When Fe5Pt4Ni4 (I4/m) (pressure: 2 GPa) is calculated with PBEsol, the average volume per atom is 12.3 Å3/atom. When Sr2Ca2Sb2S (I4/mmm) is calculated with HSE06, the average volume per atom is 33.0 Å3/atom.